We ran DFT-PBEsol on Ag4 F1 Ni1 O2 [C2/m] and found that its E<sub>f</sub> is -0.53 eV per atom.
We ran DFT-r2SCAN on Pb2PtI6 [P21/c] and found that its E<sub>f</sub> is -0.53 eV per atom.
We ran PET-MAD, on a structure that it relaxed and DFT didn't on a (2 1 1)-oriented surface of H3 Sb1 Ti3 [Pm-3n] and found that its MLIP adsorption energy E<sub>ads</sub> of H at the MLIP-relaxed geometry is -0.80 eV.
When CdGeN2 [I-42d] is calculated with DFT-r2SCAN (remark: the crystal is unstable), the energy released on O<sub>2</sub> uptake is 5.30 eV per molecule.